Calculated properties

Cl on O's site in amorphous InGaZnO4 of low density (5.24 g/cm³), mean over sites
functional: HSE06 (relaxed in HSE06)
remark: a learned potential made the glass; not checked against measurements
Fermi level, counted upwards from the conduction band minimum, at which the ion takes two electrons and parts into a neutral O vacancy and a distant ion (charge +1): 0.37 eV